A surface W atom (bonded to 10 W, and to O of the adsorbate; level with the adsorbate-free surface's top heavy atom; one of 2 alike) beside intact adsorbed acetone on pristine tungsten (110) substrate (adsorbed at a surface density of 0.88 × 10¹⁴ per cm²) was studied in PBEsol ΔSCF on r²SCAN+rVV10 geometries (remark: its lab check passed, but had no case like this), where its W 4f7/2 binding energy (referenced to the Fermi level, calibrated to one measured line) equals 31.35 eV and its ΔBE(W 4f7/2) vs. the substrate peak equals -0.04 eV.